Calculated properties

When an O atom (bonded to 1 Si at 1.61 Å and 1 Ga at 1.78 Å with an angle of 140°; 2.9 Å from the defect's centre; 1.2 Å into the amorphous SiO2 from the interface) at an N vacancy (charge +1; 0.6 Å into the GaN from the interface) in a stack of SiO2-covered GaN(1-100) is calculated with PBEsol ΔSCF on HSE06 geometries (remark: atoms' shifts narrowly missed their lab check; one small model of the interface; atoms move off their sites), the O 1s chemical shift relative to the same atom in the absence of the defect is 0.68 eV, the O 1s core-level shift in the initial-state approximation, with respect to the same atom in the absence of the defect is 0.69 eV and the final-state contribution to the O 1s core-level shift relative to the same atom without the defect is -0.01 eV. When an O atom (of a hydroxyl; neighbours Zn at 1.88 Å (which has 4 O), In at 2.13 Å (5 O); H at 1.016 Å; 1.02 Å from the defect) at interstitial H (charge +1; as a hydroxyl; nearest metals Zn at 2.3 Å, In at 2.7 Å, Zn at 2.8 Å, In at 2.9 Å and Zn at 3.0 Å) in amorphous InZnO_x (In/Zn = 1/2) is calculated with r²SCAN ΔSCF (remark: a learned potential made the glass; includes a lasting rearrangement of the glass; without the cell's charged background, about 0.2 eV higher per unit of positive charge), the O 1s binding energy relative to the average for oxygen in the defect-free film is 0.96 eV. When an O atom (of a hydroxyl; neighbours Ga at 1.99 Å (which has 5 O), Zn at 2.07 Å (5 O), Zn at 2.16 Å (3 O); H at 0.973 Å; 0.97 Å from the defect) at interstitial H (charge -1; as a hydroxyl; nearest metals Zn at 2.5 Å, Ga at 2.5 Å, Zn at 2.6 Å, Ga at 2.8 Å and Ga at 3.0 Å) in amorphous GaZnO_x (Ga/Zn = 5/1) is calculated with LAK ΔSCF on r²SCAN geometries (remark: a learned potential made the glass; metals trap two of the electrons; without the cell's charged background, about 0.2 eV higher per unit of positive charge), the O 1s binding energy relative to the average for oxygen in the defect-free film is 1.04 eV. We ran PBEsol ΔSCF on r²SCAN geometries on Bi substituting for La (Bi(La)) in hexagonal La2O3 in #164 (charge -2, atom: O with 3 La at 2.26 to 2.34 Å, 3.4 Å from the defect) (remark: such values missed their lab check; metastable, as the same atoms form a lower defect) and found that its ΔEB(O 1s) relative to the same site in the perfect lattice is -0.65 eV and its O 1s XPS chemical shift vs. the mean of all oxygen sites in the defect-free crystal is -0.52 eV. When an O atom (bonded to 1 O at 1.45 Å and 3 Hf at 2.19 to 2.27 Å; bonded to the added O; 3.0 Å into the amorphous HfO2 from the interface) at interstitial O (charge 0; 3.4 Å into the amorphous HfO2 from the interface) in a stack of a-HfO2 on a-SiO2 is calculated with HSE06 ΔSCF (remark: atoms' shifts narrowly missed their lab check; one small model of the interface), the O 1s chemical shift relative to the same atom in the absence of the defect is 3.28 eV. When an O atom (of a hydroxyl; neighbours Ga at 1.91 Å (which has 4 O), In at 2.28 Å (5 O), In at 2.61 Å (6 O); H at 0.970 Å; 0.97 Å from the defect) at interstitial H (charge -1; as a hydroxyl; nearest metals Ga at 2.4 Å, In at 2.7 Å, In at 2.7 Å, In at 2.9 Å and In at 3.1 Å) in amorphous In-Ga-Zn-O (In:Ga:Zn = 4:1:1) is calculated with HSE06 ΔSCF on r²SCAN geometries (remark: a learned potential made the glass; metals trap two of the electrons, and in HSE06 such forms are almost never as stable as charge +1; includes a lasting rearrangement of the glass; without the cell's charged background, about 0.2 eV higher per unit of positive charge), the O 1s binding energy relative to the average for oxygen in the defect-free film is 2.78 eV. We ran r²SCAN ΔSCF on r²SCAN+rVV10 geometries on an O atom (bonded to 3 Ta of the surface) of reacted acetic acid (split into C2H3O (on Ta), O (on Ta) and H (on Ta)) on bare θ-TaN(0001), ending in Ta (coverage 1.12 per nm²) (remark: not checked against measurements; the surface is metastable, as it has a lower form; other products may be lower) and found that its O 1s BE shift (after adding the work function of the surface without adsorbates, reference: O attached to C in AcOH vapor) is -2.58 eV, its O 1s BE shift, initial-state part (adsorbate-free surface WF added, reference: O bonded to C in gas-phase AcOH) is 1.65 eV and its O 1s BE shift due to final-state effects, referenced to O bound to C in AcOH vapor (WF of the adsorbate-free surface added to the BE) is -4.23 eV. We ran PBEsol ΔSCF on r²SCAN+rVV10 geometries on an O atom (bonded to C; one of 3 alike) of intact adsorbed tricarbonyl(1,3-cyclohexadiene)ruthenium on bare Cu(111) surface (coverage 1.14 per nm²) (remark: not checked against measurements; partly dissociated, with a bond stretched by over 18%; at best metastable, as a reacted form is lower) and found that its core-level O 1s binding-energy shift (relative to O bonded to C in gaseous Ru(chd)(CO)3, after adding the adsorbate-free surface's work function) is -2.31 eV. When an O atom (bonded to 1 Ga at 1.82 Å, 1 Zn at 1.98 Å and 1 In at 2.05 Å; 2.1 Å from the defect's centre; 1.8 Å into the amorphous InGaZnO4 from the interface) at a Ga vacancy with added H (charge -2; 1.1 Å into the amorphous InGaZnO4 from the interface) in a stack of amorphous InGaZnO4 with an amorphous SiO2 overlayer (model #2) is calculated with r²SCAN ΔSCF on HSE06 geometries (remark: atoms' shifts narrowly missed their lab check; one small model of the interface; includes a wider rearrangement of the stack; atoms move off their sites), the O 1s chemical shift relative to the same atom in the absence of the defect is -1.56 eV. When an O atom (neighbours Zn at 1.90 Å (which has 4 O), Zn at 1.96 Å (4 O), Zn at 2.03 Å (3 O), Zn at 2.20 Å (4 O); 2.67 Å from the defect) at an O vacancy with one H 2.8 Å away (charge -1; as H on metal; the missing O was bonded to 3 Ga; the metals nearest to the vacant site are Ga at 1.5 Å, Ga at 1.6 Å, Ga at 2.5 Å, Zn at 3.3 Å and Zn at 3.7 Å) in amorphous GaZnO_x (Ga/Zn = 1/2) is calculated with r²SCAN ΔSCF (remark: not checked against measurements; a learned potential made the glass; metals trap two of the electrons, and in HSE06 such forms are almost never as stable as charge +1; without the cell's charged background, about 0.2 eV higher per unit of positive charge), the O 1s binding energy relative to the average for oxygen in the defect-free film is -0.49 eV. We ran PBEsol ΔSCF on HSE06 geometries on an O atom (bonded to 1 Al at 1.80 Å and 2 In at 2.08 to 2.14 Å; 2.9 Å from the defect's centre; 0.1 Å into the amorphous Al2O3 from the interface) at an O vacancy with added Cl (charge +1; 2.5 Å into the bixbyite In2O3 from the interface) in a stack of amorphous Al2O3 on the (001) surface of bixbyite In2O3 (remark: atoms' shifts narrowly missed their lab check; one small model of the interface; includes a wider rearrangement of the stack; includes this model's interface dipole) and found that its core-level O 1s binding-energy shift (relative to the mean line inside the bixbyite In2O3 without the defect) is 0.10 eV, its initial-state part of the O 1s shift (relative to the mean line inside the bixbyite In2O3 without the defect) is -0.43 eV and its final-state (screening) part of the O 1s shift (relative to the mean line inside the bixbyite In2O3 without the defect) is 0.53 eV. We ran r²SCAN ΔSCF on HSE06 geometries on an O atom (bonded to 1 Si at 1.58 Å and 1 Al at 1.77 Å with an angle of 148°; 3.0 Å from the defect's centre; 0.2 Å into the amorphous Al2O3 from the interface) at a Si dangling bond (backed by two Si and one O) with P in place of the Si (charge -2; 0.5 Å into the Si from the interface) in a stack of Al2O3 film on the Si(001) substrate (remark: atoms' shifts narrowly missed their lab check; one small model of the interface; includes a wider rearrangement of the stack; the defect has rebonded away from its first site) and found that its O 1s chemical shift relative to the same atom in the absence of the defect is -1.99 eV. When an O atom (neighbours Ga at 1.86 Å (which has 5 O), Ga at 2.01 Å (5 O), In at 2.11 Å (5 O); H at 2.21 Å; 2.21 Å from the defect) at an O vacancy with one H 2.6 Å away (charge -1; as H on metal; the missing O was bonded to 1 In, 1 Ga and 1 Zn; the metals nearest to the vacant site are In at 1.5 Å, Ga at 1.6 Å, Ga at 2.6 Å, Ga at 3.5 Å and Ga at 3.6 Å) in amorphous InGaZnO4 (a-InGaZnO4) is calculated with r²SCAN ΔSCF (remark: not checked against measurements; a learned potential made the glass; the structure isn't a minimum in HSE06; metals trap two of the electrons, and in HSE06 such forms are almost never as stable as charge +1; without the cell's charged background, about 0.2 eV higher per unit of positive charge), the O 1s binding energy relative to the average for oxygen in the defect-free film is -0.91 eV. When Ga on Hf's site next to Ta on Hf's site in HfZrO4 in Pc (polar orthorhombic phase, Hf and Zr in alternate (001) planes, charge 0, atom: O with 1 Ga at 2.06 Å, 2 Zr at 2.17 to 2.36 Å and 1 Ta at 2.21 Å, 2.1 Å from the defect) is calculated with PBEsol ΔSCF on r²SCAN geometries (remark: such values missed their lab check), the ΔEB(O 1s) relative to the same site in the perfect lattice is -0.14 eV and the O 1s XPS chemical shift vs. the mean of all oxygen sites in the defect-free crystal is 0.08 eV. When an O atom (bonded to 2 Zn at 1.92 to 2.20 Å and 2 In at 2.19 Å; 2.5 Å from the defect's centre; 3.2 Å into the amorphous In3GaZn2O8 from the interface) at an O vacancy (charge +2; 5.2 Å into the amorphous In3GaZn2O8 from the interface) in a stack of amorphous Al2O3 on amorphous In3GaZn2O8 is calculated with PBEsol ΔSCF on HSE06 geometries (remark: atoms' shifts narrowly missed their lab check; one small model of the interface; includes a wider rearrangement of the stack), the O 1s chemical shift relative to the same atom in the absence of the defect is 0.63 eV, the O 1s core-level shift in the initial-state approximation, with respect to the same atom in the absence of the defect is 0.70 eV and the final-state contribution to the O 1s core-level shift relative to the same atom without the defect is -0.07 eV. When a hydroxyl's O at interstitial H (charge +1) in amorphous InGaO_x (In/Ga = 1/5) is calculated with HSE06 ΔSCF on r²SCAN geometries (remark: a learned potential made the glass; without the cell's charged background, about 0.2 eV higher per unit of positive charge; some sites include a lasting rearrangement of the glass), the O 1s core-level shift (CLS) from the mean O 1s binding energy of the defect-free film, averaged over the 4 sites with 1 In and 2 Ga nearest neighbours is 1.43 eV. We ran HSE06 ΔSCF on r²SCAN geometries on O substituting for N complexed with Ge substituting for Al (O(N)–Ge(Al)) in AlN (charge -2, atom: O with 3 Al at 1.78 to 1.80 Å, part of the defect) (remark: such values missed their lab check) and found that its O 1s core-level shift with respect to O_N in the +1 charge state is -3.07 eV. We ran LAK ΔSCF on r²SCAN geometries on a hydroxyl's O at interstitial H (charge -1; with two electrons trapped on metals) in amorphous In-Ga-Zn-O (In:Ga:Zn = 2:1:2) (remark: a learned potential made the glass; without the cell's charged background, about 0.2 eV higher per unit of positive charge; most sites may ionize in a larger cell; some sites aren't minima in HSE06; most sites include a lasting rearrangement of the glass; most sites are probably less stable than at charge +1) and found that its average O 1s chemical shift from the mean oxygen binding energy in the defect-free film (30 sites) is 1.05 eV, its shift in O 1s core-electron binding energy (ΔCEBE) from the O average of the film without defects, minimum of 30 sites is 0.09 eV, its O 1s core-level binding energy shift relative to the O average in the defect-free film (maximum over 30 sites) is 1.86 eV, its site-averaged O 1s CLS in 2-fold indium coordination (3 sites, site BE minus mean O BE in the defect-free film) is 1.04 eV, its O 1s core-level shift (CLS) from the mean O 1s binding energy of the defect-free film, averaged over the 3 sites with 2 In and 1 Ga nearest neighbours is 1.50 eV and its O 1s core-level shift (CLS) from the mean O 1s binding energy of the defect-free film, averaged over the 7 sites with 2 In and 1 Zn nearest neighbours is 0.87 eV. When an O atom (bonded to 4 Zr at 2.11 to 2.36 Å; 2.2 Å from the defect's centre; 5.9 Å into the amorphous ZrO2 from the interface) at an O vacancy (charge +1; spin moment 1 μB; 5.6 Å into the amorphous ZrO2 from the interface) in a stack of a-ZrO2 on a-Al2O3 is calculated with PBEsol ΔSCF on HSE06 geometries (remark: atoms' shifts narrowly missed their lab check; one small model of the interface; the mean of any spin-split line; includes a wider rearrangement of the stack), the O 1s core-level shift with respect to the mean binding energy in the interior of a-ZrO2 without the defect is 0.58 eV. When an O atom (neighbours Ga at 1.77 Å (which has 5 O), Ga at 1.82 Å (5 O); 2.56 Å from the defect) at interstitial H (charge -1; as H on metal; nearest metals In at 1.8 Å, In at 2.2 Å, In at 2.8 Å, Ga at 3.6 Å and In at 3.6 Å) in amorphous In-Ga-Zn-O (In:Ga:Zn = 3:1:1) is calculated with LAK ΔSCF on r²SCAN geometries (remark: not checked against measurements; a learned potential made the glass; the structure isn't a minimum in HSE06; usually not the lowest form at this charge; includes a lasting rearrangement of the glass; without the cell's charged background, about 0.2 eV higher per unit of positive charge), the O 1s binding energy relative to the average for oxygen in the defect-free film is -1.02 eV. We ran r²SCAN ΔSCF on an O atom (neighbours Ga at 1.91 Å (which has 4 O), Ga at 1.97 Å (4 O), Ga at 2.09 Å (5 O), Zn at 2.25 Å (4 O); 2.0 Å from the defect) at an O vacancy (charge +2; the missing O was bonded to 2 Ga and 1 Zn; nearest metals Zn at 1.9 Å, Ga at 1.9 Å, Ga at 3.0 Å, Zn at 3.3 Å and Ga at 3.5 Å) in amorphous Ga-Zn oxide (Ga:Zn = 2:1) (remark: not checked against measurements; a learned potential made the glass; without the cell's charged background, about 0.2 eV higher per unit of positive charge) and found that its O 1s binding energy relative to the average for oxygen in the defect-free film is 0.96 eV. When an O atom (bonded to 1 H at 0.99 Å and 2 Si at 1.75 to 1.86 Å; bonded to the added H; 0.9 Å into the amorphous SiO2 from the interface) at interstitial H (charge +1; 1.4 Å into the amorphous SiO2 from the interface) in a stack of SiO2 on Si(111) is calculated with PBEsol ΔSCF on HSE06 geometries (remark: atoms' shifts narrowly missed their lab check; one small model of the interface), the O 1s chemical shift relative to the same atom in the absence of the defect is 3.00 eV, the O 1s core-level shift in the initial-state approximation, with respect to the same atom in the absence of the defect is 2.84 eV and the final-state contribution to the O 1s core-level shift relative to the same atom without the defect is 0.16 eV. When an O atom (neighbours Zn at 1.97 Å (which has 4 O), In at 2.07 Å (5 O), Zn at 2.08 Å (5 O)) in amorphous InZnO_x (In/Zn = 1/5) (defect-free, quenched sample 6) is calculated with r²SCAN ΔSCF (remark: not checked against measurements; a learned potential made the glass), the O 1s binding energy relative to the average for oxygen in the defect-free film is -0.52 eV. We ran r²SCAN ΔSCF on an O vacancy defect complexed with S substituting for O (Vac(O)–S(O)) in monoclinic HfO2 (charge -2, on the O site with 3 Hf at 2.04 to 2.14 Å, atom: O with 4 Hf at 2.02 to 2.37 Å and 1 S at 2.54 Å, 2.5 Å from the defect) (remark: such values missed their lab check) and found that its ΔEB(O 1s) relative to the same site in the perfect lattice is -0.78 eV, its O 1s XPS chemical shift vs. the mean of all oxygen sites in the defect-free crystal is -0.54 eV, its O 1s initial-state CLS vs. the equivalent site in defect-free bulk is -0.67 eV and its screening contribution to the O 1s binding-energy shift with respect to the corresponding site in the pristine crystal is -0.11 eV. We ran r²SCAN ΔSCF on an O atom (of a hydroxyl; neighbours Ga at 1.96 Å (which has 3 O), Zn at 2.01 Å (5 O), Zn at 2.20 Å (4 O); H at 1.000 Å; 1.0 Å from the defect) at an O vacancy holding two H (charge +2; as one H on metal and a hydroxyl; the missing O was bonded to 2 Ga and 2 Zn; nearest metals Zn at 1.5 Å, Ga at 1.9 Å, Zn at 2.2 Å, Ga at 2.3 Å and Ga at 3.3 Å) in amorphous In-Ga-Zn-O (In:Ga:Zn = 1:3:2) (remark: a learned potential made the glass; without the cell's charged background, about 0.2 eV higher per unit of positive charge) and found that its O 1s binding energy relative to the average for oxygen in the defect-free film is 1.64 eV. When an O atom (in C11H10Co2O5; bonded to C; one of 5 alike) of the adsorbed product of the step CCTBA → CO* + C11H10Co2O5* (CCTBA dissociates at its Co-C bond) on bare Al(111) surface (coverage 0.91 per nm²) is calculated with r²SCAN ΔSCF on r²SCAN+rVV10 geometries (remark: not checked against measurements; the product may have lower forms), the ΔEB(O 1s) + Φ(adsorbate-free surface), relative to gaseous Co2(CO)6(HC≡CtBu), O bonded to C is -2.51 eV, the initial-state part of the O 1s shift (relative to O bonded to C in gaseous CCTBA, after adding the adsorbate-free surface's work function) is -0.18 eV and the final-state (screening) part of the O 1s shift (relative to O bonded to C in gaseous CCTBA, after adding the adsorbate-free surface's work function) is -2.33 eV. When an O atom (bonded to 1 H at 1.05 Å, 2 Hf at 2.15 Å and 1 In at 2.26 Å; bonded to the added H; 1.7 Å into the amorphous HfO2 from the interface) at Al on In's site with added H (charge +1; 1.0 Å into the amorphous HfO2 from the interface) in a stack of a-HfO2 on a-In2O3 is calculated with r²SCAN ΔSCF on HSE06 geometries (remark: atoms' shifts narrowly missed their lab check; one small model of the interface), the O 1s chemical shift relative to the same atom in the absence of the defect is 1.67 eV. We ran LAK ΔSCF on r²SCAN geometries on an O atom (neighbours Ga at 1.88 Å (which has 3 O), In at 2.20 Å (6 O), In at 2.20 Å (5 O), In at 2.26 Å (6 O); 3.41 Å from the defect) at an O vacancy holding one H (charge -1; as H on metal; the missing O was bonded to 3 In and 1 Ga; nearest metals Ga at 1.7 Å, In at 1.9 Å, In at 2.4 Å, In at 2.5 Å and In at 3.6 Å) in amorphous InGaO_x (In/Ga = 3/1) (remark: not checked against measurements; a learned potential made the glass; it may ionize in a larger cell; metals trap two of the electrons, and in HSE06 such forms are almost never as stable as charge +1; without the cell's charged background, about 0.2 eV higher per unit of positive charge) and found that its O 1s binding energy relative to the average for oxygen in the defect-free film is -0.01 eV. When an O atom (bonded to 2 Si at 1.62 to 1.63 Å with an angle of 132°; 2.6 Å from the defect's centre; 2.2 Å into the amorphous SiO2 from the SiO2/HfO2 interface nearest the channel's upper face) at an O vacancy (charge 0; 1.0 Å into the amorphous SiO2 from the SiO2/HfO2 interface nearest the channel's upper face) in a stack of HfO2/SiO2 (IL)/Si(110) is calculated with HSE06 ΔSCF (remark: atoms' shifts narrowly missed their lab check; one small model of the interface), the O 1s chemical shift relative to the same atom in the absence of the defect is -0.63 eV. When an O atom (in C9H21O3Ti; bonded to C and Ti, and to Zr of the surface; one of 2 alike) of reacted Ti(OiPr)4 (split into C9H21O3Ti (on O and Zr) and C3H7O (on Zr)) on bare monoclinic ZrO2(-111) (coverage 0.56 per nm²) is calculated with r²SCAN ΔSCF on r²SCAN+rVV10 geometries (remark: not checked against measurements; other products may be lower), the ΔEB O 1s vs. gas-phase Ti(OiPr)4 O bonded to C and Ti is 0.37 eV, the initial-state part of the O 1s shift (relative to O bonded to C and Ti in gaseous Ti(OiPr)4) is 1.49 eV and the final-state (screening) part of the O 1s shift (relative to O bonded to C and Ti in gaseous Ti(OiPr)4) is -1.12 eV. When an O atom (neighbours Ga at 1.91 Å (which has 4 O), Ga at 1.98 Å (5 O), In at 2.27 Å (6 O), In at 2.40 Å (3 O); 2.51 Å from the defect) at an O vacancy with one H 2.6 Å away (charge -1; as H on metal; the missing O was bonded to 2 In and 1 Ga; the metals nearest to the vacant site are In at 1.4 Å, In at 1.9 Å, Ga at 2.2 Å, In at 3.4 Å and In at 3.4 Å) in amorphous InGaO_x (In/Ga = 2/1) is calculated with HSE06 ΔSCF on r²SCAN geometries (remark: not checked against measurements; a learned potential made the glass; metals trap two of the electrons, and in HSE06 such forms are almost never as stable as charge +1; without the cell's charged background, about 0.2 eV higher per unit of positive charge), the O 1s binding energy relative to the average for oxygen in the defect-free film is 0.29 eV. We ran r²SCAN ΔSCF on r²SCAN+rVV10 geometries on an O atom (bonded to H and O; donating an H bond to O) of intact adsorbed H2O2 on bare anatase TiO2(101) (coverage 0.86 per nm²) (remark: not checked against measurements; less sure, as electrons probably drifted into a level that the hole pulls down) and found that its ΔBE(O 1s) vs. O bonded to H and O in H2O2(g) is -1.85 eV and its final-state contribution to the O 1s core-level shift vs. gas-phase H2O2 O bonded to H and O is -2.25 eV.